Computed values

When regular O site near the interface between amorphous InGaZnO₄ and amorphous SiO₂ on top of it (3.0 Å into the amorphous SiO2 from interface 2, total charge +1, reaction: O-H → H on another O, sought towards the channel's middle) is calculated with HSE06 (remark: one path at one site in one model; not checked against measurements), the forward barrier is 0.12 eV, the reverse barrier is 0.33 eV and the reaction energy (final less initial state) is -0.21 eV.
When a Si dangling bond (backed by two Si and one O) near the interface of SiO2 on Si(001) under 1.5% biaxial tension (0.7 Å into the Si from interface 2, total charge 0, reaction: Si• + H2 → Si-H + H) is calculated with RPBE (remark: one path at one site in one model; the released atom ends up bonded, not free; the same calculation in HSE06 missed its lab check), the forward barrier is 0.40 eV, the reverse barrier is 0.46 eV and the reaction energy (final less initial state) is -0.06 eV.
We ran HISS on a regular O atom near the interface of amorphous Al2O3 on amorphous In3GaZn2O8 (1.4 Å into the amorphous In3GaZn2O8 from interface 2, total charge +1, reaction: O-H → H on another O, sought towards the channel's middle) (remark: one path at one site in one model; an end point may not be fully relaxed; may include a change elsewhere in the stack; not checked against measurements) and found that its forward barrier is 0.13 eV, its reverse barrier is 0.82 eV and its reaction energy (final less initial state) is -0.69 eV.
We ran r²SCAN+rVV10 on a Si dangling bond (backed by three Si) near the interface of HfO2/SiO2 on Si(001) (0.6 Å into the Si from interface 4, the lower (001) face of Si against SiO2, total charge 0, reaction: Si• + NH3 → Si-NH2 + H) (remark: one path at one site in one model; the released atom ends up bonded, not free; the bonds that change differ from those named; not checked against measurements) and found that its forward barrier is 1.33 eV.
When a C DB (C3≡C•, central C on a top-layer Si site) near the SiO₂/4H-SiC interface (polar faces, model 4) (0.9 Å into the 4H-SiC from interface 1, the Si face, (0001), of 4H-SiC against SiO2, total charge 0, reaction: C-H + H′2 → C-H′ + HH′) is calculated with r2SCAN (remark: one path at one site in one model; the same calculation in HSE06 missed its lab check), the forward barrier is 4.19 eV, the reverse barrier is 4.19 eV and the reaction energy (final less initial state) is 0.00 eV.
We ran HSE06 on a missing O atom near the interface of Al₂O₃ on In₀.₅Ga₀.₅As(001) terminated by cations (0.1 Å into the In0.5Ga0.5As from interface 1, the upper cation-terminated (001) face of In0.5Ga0.5As against Al2O3, total charge 0, reaction: the O vacancy + H2 → 2 H on its cations) (remark: one path at one site in one model; an end point may not be fully relaxed; not checked against measurements) and found that its forward barrier is 2.02 eV, its reverse barrier is 0.84 eV and its reaction energy (final less initial state) is 1.19 eV.
We ran HISS on a •N=Si2 center near the Si₃N₄ interface with polar GaN surfaces (3.3 Å into the amorphous Si3N4 from interface 2, the N face, (000-1), of GaN against Si3N4, total charge 0, reaction: N• + H2 → N-H + H) (remark: one path at one site in one model; the released atom ends up bonded, not free; more than one step, with one saddle converged; not checked against measurements) and found that its forward barrier is 0.55 eV.
We ran HISS on a regular O atom near the interface of amorphous HfO2 on amorphous In3GaZn2O8 (0.7 Å into the amorphous In3GaZn2O8 from interface 2, total charge +1, reaction: O-H → H on another O, sought towards the channel's middle) (remark: one path at one site in one model; not checked against measurements) and found that its forward barrier is 0.31 eV.
When a Si dangling bond (backed by two Si and one Ge, a centre of the Pb family) near the interface of SiO₂ on strained Si₀.₇₅Ge₀.₂₅(001), lattice-matched in-plane to Si (0.9 Å into the Si0.75Ge0.25 from interface 1, total charge 0, reaction: Si-H + H′2 → Si-H′ + HH′) is calculated with HSE06 (remark: one path at one site in one model; this method missed its lab check), the forward barrier is 2.52 eV, the reverse barrier is 2.42 eV and the reaction energy (final less initial state) is 0.10 eV.
When regular Zn-O bond near the a-HfO₂/a-InGaZnO₄ interface (0.4 Å into the amorphous HfO2 from interface 1, total charge 0, reaction: among the atoms of Zn-O + HF, a step that breaks Ga-O, Ga-O, Zn-O, Zn-O, O-H, Hf-O and Hf-O and forms Zn-O, O-H and Hf-O) is calculated with RPBE (remark: one path at one site in one model; a more direct path may be much lower; more than one step, with one saddle converged; not checked against measurements), the forward barrier is 1.64 eV and the reverse barrier is 1.61 eV.
When O vacancy near the amorphous Al₂O₃/amorphous SiO₂ interface (0.6 Å into the amorphous Al2O3 from interface 1, total charge +2, reaction: H in the O vacancy + H on a nearby anion → the vacancy + H2) is calculated with HSE06 (remark: one path at one site in one model; the H2 is bound to the site; not checked against measurements), the forward barrier is 1.13 eV, the reverse barrier is 0.19 eV and the reaction energy (final less initial state) is 0.94 eV.
When oxygen vacancy near the Si₄O₅N₂/Si(001) interface (0.3 Å into the amorphous Si4O5N2 from interface 1, total charge 0, reaction: Si-Si + NH3 → Si-NH2 + H-Si) is calculated with HISS (remark: one path at one site in one model; an end point may not be fully relaxed; more than one step, with one saddle converged; the path dips below its start; not checked against measurements), the forward barrier is 2.23 eV.
We ran r2SCAN on regular O site near the interface between amorphous InGaZn₄O₇ and amorphous HfO₂ on top of it (1.8 Å into the amorphous HfO2 from interface 2, total charge +1, reaction: O-H → H on another O, sought towards the channel's middle) (remark: one path at one site in one model; not checked against measurements) and found that its forward barrier is 0.80 eV, its reverse barrier is 0.18 eV and its reaction energy (final less initial state) is 0.62 eV.
When a Si dangling bond (backed by three Si) near the interface of HfO2 on Si(001) (0.7 Å into the Si from interface 2, the lower (001) face of Si against HfO2, total charge 0, reaction: Si• + H2 → Si-H + H) is calculated with LC-ωPBE (remark: one path at one site in one model; the bonds that change differ from those named; the released atom ends up bonded, not free; the same calculation in HSE06 missed its lab check), the forward barrier is 0.83 eV, the reverse barrier is 0.84 eV and the reaction energy (final less initial state) is -0.01 eV.
When a regular O atom near the interface of amorphous Al2O3 on ZnO(11-20) (0.8 Å into the amorphous Al2O3 from interface 2, total charge +1, reaction: O-H → H on another O, sought towards the channel's middle) is calculated with r2SCAN (remark: one path at one site in one model; not checked against measurements), the forward barrier is 1.12 eV.
We ran r2SCAN on an O vacancy near the interface of monoclinic HfO₂ with its (001) face on amorphous SiO₂ (0.7 Å into the monoclinic HfO2 from interface 1, total charge +1, reaction: H in the O vacancy → the vacancy + H on a nearby anion) (remark: one path at one site in one model; not checked against measurements) and found that its forward barrier is 3.57 eV.
We ran HISS on a threefold-coordinated Ge with a dangling bond, bonded to two Ge and one Si, near the interface of SiO₂ on strain-relaxed Si₀.₂₅Ge₀.₇₅(001) (0.5 Å into the Si0.25Ge0.75 from interface 2, total charge +1, reaction: Ge-H + H in a bond of the channel → bare Ge + H2) (remark: one path at one site in one model; the reactants have a lower arrangement; the same calculation in HSE06 missed its lab check) and found that its forward barrier is 1.09 eV and its reaction energy (final less initial state) is 0.30 eV.
When an O vacancy near the interface of orthorhombic Hf0.5Zr0.5O2(100) on amorphous SiO2 (5.0 Å into the amorphous SiO2 from interface 1, total charge 0, reaction: Si-Si + H2 → Si-H + H-Si) is calculated with RPBE (remark: one path at one site in one model; may include a change elsewhere in the stack; not checked against measurements), the forward barrier is 2.11 eV, the reverse barrier is 2.78 eV and the reaction energy (final less initial state) is -0.67 eV.
When a Ge dangling bond back-bonded to three Ge atoms near the GeO₂/Ge(001) interface (1.5 Å into the Ge from interface 2, total charge +1, reaction: Ge-H → bare Ge + H in a nearby bond) is calculated with HISS (remark: one path at one site in one model; a carrier stays in the bands, so the reacting atoms have another charge; not checked against measurements), the forward barrier is 2.31 eV, the reverse barrier is 0.72 eV and the reaction energy (final less initial state) is 1.59 eV.
When a Ga dangling bond (backed by three N) near the interface of SiO2 on the polar faces of GaN (0.7 Å into the GaN from interface 1, the Ga face, (0001), of GaN against SiO2, total charge 0, reaction: among the atoms of Ga• + HCl, a step that breaks O-H and forms Ga-Cl) is calculated with r²SCAN+rVV10 (remark: one path at one site in one model; a more direct path may be much lower; a doubtful saddle; no saddle lies above both ends; not checked against measurements), the forward barrier is 0.88 eV.
When O vacancy near the amorphous Al₂O₃/amorphous InGaZn₄O₇ interface (0.2 Å into the amorphous Al2O3 from interface 1, total charge 0, reaction: the O vacancy + H2 → 2 H on its cations) is calculated with HISS (remark: one path at one site in one model; not checked against measurements), the forward barrier is 0.50 eV, the reverse barrier is 1.63 eV and the reaction energy (final less initial state) is -1.14 eV.
When O vacancy near the amorphous ZrO₂/amorphous Al₂O₃ interface (1.8 Å into the amorphous ZrO2 from interface 1, total charge +1, reaction: H in the O vacancy → the vacancy + H on a nearby anion) is calculated with HISS (remark: one path at one site in one model; an end point may not be fully relaxed; the path dips below its start; not checked against measurements), the forward barrier is 3.38 eV.
When a threefold-coordinated Si atom with one dangling bond and three C neighbours, near the interface between Al₂O₃ and 4H-SiC(0001) (0.8 Å into the 4H-SiC from interface 1, the Si face, (0001), of 4H-SiC against Al2O3, total charge 0, reaction: Si-H → bare Si + H in a nearby bond) is calculated with HISS (remark: one path at one site in one model; the bonds that change differ from those named; the same calculation in HSE06 missed its lab check), the forward barrier is 4.44 eV, the reverse barrier is 0.40 eV and the reaction energy (final less initial state) is 4.03 eV.
When a regular Si-O bond near the interface of SiO2 on Si0.5Ge0.5(001) strained to Si (0.6 Å into the Si0.5Ge0.5 from interface 1, total charge 0, reaction: Si-O + H2 → Si-H + H-O) is calculated with r2SCAN (remark: one path at one site in one model; the reactants have a lower arrangement; not checked against measurements), the forward barrier is 2.33 eV and the reaction energy (final less initial state) is 1.66 eV.
When V_O near the Al₂O₃/GaN(0001) interface (0.8 Å into the amorphous Al2O3 from interface 1, the Ga face, (0001), of GaN against Al2O3, total charge +2, reaction: H in the O vacancy + H on a nearby anion → the vacancy + H2) is calculated with r2SCAN (remark: one path at one site in one model; not checked against measurements), the forward barrier is 1.56 eV, the reverse barrier is 0.46 eV and the reaction energy (final less initial state) is 1.10 eV.
We ran HSE06 on Si dangling-bond defect of the Si_2O≡Si type near the interface of Al₂O₃ on Si(001) (0.6 Å into the Si from interface 1, the upper (001) face of Si against Al2O3, total charge 0, reaction: Si• + H2 → Si-H + H) (remark: one path at one site in one model; the released atom ends up bonded, not free; may include a change elsewhere in the stack; this method missed its lab check) and found that its forward barrier is 0.88 eV.
When a regular O atom near the interface of amorphous HfO2 on amorphous InGa3Zn2O8 (4.0 Å into the amorphous InGa3Zn2O8 from interface 2, total charge +1, reaction: O-H → H on another O, sought towards the channel's middle) is calculated with r2SCAN (remark: one path at one site in one model; may include a change elsewhere in the stack; not checked against measurements), the forward barrier is 1.08 eV.
When a near-interface Si dangling bond backed by three N, Si₃N₄ on the polar faces of Al₀.₂₅Ga₀.₇₅N (5.1 Å into the amorphous Si3N4 from interface 2, the N face, (000-1), of Al0.25Ga0.75N against Si3N4, total charge 0, reaction: Si• + HF → Si-F + H) is calculated with RPBE (remark: one path at one site in one model; the start was held apart, and is no minimum; a higher saddle may be missing; more than one step, with one saddle converged; the path dips below its start; not checked against measurements), the forward barrier is 0.27 eV.
We ran LC-ωPBE on a Ga dangling bond (backed by three N) near the interface of Al2O3 on Al0.25Ga0.75N(0001) (0.9 Å into the Al0.25Ga0.75N from interface 1, the Ga face, (0001), of Al0.25Ga0.75N against Al2O3, total charge 0, reaction: Ga• + HF → Ga-F + H) (remark: one path at one site in one model; the released atom ends up bonded, not free; the reactants have a lower arrangement; not checked against measurements) and found that its forward barrier is 0.75 eV and its reaction energy (final less initial state) is 0.10 eV.
We ran r2SCAN on a near-interface N dangling bond back-bonded to two Si for Si₃N₄ on Si(001) (1.6 Å into the amorphous Si3N4 from interface 2, total charge +1, reaction: N-H → bare N + H in a nearby bond) (remark: one path at one site in one model; a carrier stays in the bands, so the reacting atoms have another charge; not checked against measurements) and found that its forward barrier is 3.04 eV.